Calculated properties

CePd2Si in Pnma; r²SCAN; DOS at E<sub>F</sub> 0.63 per eV per atom
Pt<sub>2</sub>InGe in Pbcm, #57; r²SCAN; DOS at E<sub>F</sub> 0.34 per eV per atom
Hf4CuSnC2 in P-6m2; r²SCAN; DOS at E<sub>F</sub> 0.69 per eV per atom
Sr<sub>8</sub>AuGa<sub>2</sub> in Cm, #8; r²SCAN; DOS at E<sub>F</sub> 0.62 per eV per atom
SrIrSn<sub>3</sub> in I4mm, #107; r²SCAN; DOS at E<sub>F</sub> 0.33 per eV per atom
Mg<sub>8</sub>RhAg<sub>2</sub> in C2/m, #12; r²SCAN; DOS at E<sub>F</sub> 0.33 per eV per atom
Ru<sub>4</sub>PdAl<sub>5</sub> in P4/mmm, #123; r²SCAN; DOS at E<sub>F</sub> 0.61 per eV per atom
SmPdCd in P-62m, #189; r²SCAN; DOS at E<sub>F</sub> 0.70 per eV per atom